Calculated properties

* B1 CaSe, (0 0 1) facet, 5.9 Å thick layer: DFT (r2SCAN) mean distance to the nearest neighbour 2.924 Å, distance between the film's outermost nuclei 3.111 Å, shortest distance between two atoms 2.924 Å
* YMoSe3 (P3m1), sheet, 2 layers: PBE+D3(BJ) mean distance to the nearest neighbour 2.548 Å, height between the outermost atoms 16.17 Å, mean spacing of the layers 9.529 Å
* HfSeTe (P3m1), sheet, 1 layer: PBE+D3(BJ) mean distance to the nearest neighbour 2.738 Å, height between the outermost atoms 3.362 Å, lattice constant a 3.817 Å
* Si2CGe (Pmn21), (100) surface, 10.1 Å film: DFT (PBEsol) mean distance to the nearest neighbour 1.990 Å, distance between the film's outermost nuclei 9.657 Å, shortest distance between two atoms 1.799 Å
* 2H-LaBr2 (P63/mmc), sheet, 4 layers: PBE+D3(BJ) mean distance to the nearest neighbour 3.034 Å, height between the outermost atoms 24.52 Å, mean spacing of the layers 6.890 Å
* HfZrNbN3 (I4mm), (1 1 0) facet, 6.7 Å thick layer: DFT (PBEsol) mean distance to the nearest neighbour 2.160 Å, distance between the film's outermost nuclei 4.688 Å, shortest distance between two atoms 2.013 Å
* RuCuAl4 (I422), (1 0 0) facet, 11.9 Å thick layer: DFT (PBEsol) mean distance to the nearest neighbour 2.496 Å, distance between the film's outermost nuclei 10.25 Å, shortest distance between two atoms 2.443 Å
* CaBe2Ge2-type ThNi2P2, (1 0 0) facet, 6.1 Å thick layer: DFT (r2SCAN) mean distance to the nearest neighbour 2.379 Å, distance between the film's outermost nuclei 4.561 Å, shortest distance between two atoms 2.180 Å